First-principles data

monoclinic ordered Cd₂Sn₀.₅Si₀.₅O₄ [P2/m] was studied in LDA (remark: doubtful: it includes the strain energy of another functional's geometry), where its alloy formation enthalpy from the Pbam parent compounds Cd₂SnO₄ and Cd₂SiO₄ equals 25.47 meV atom⁻¹.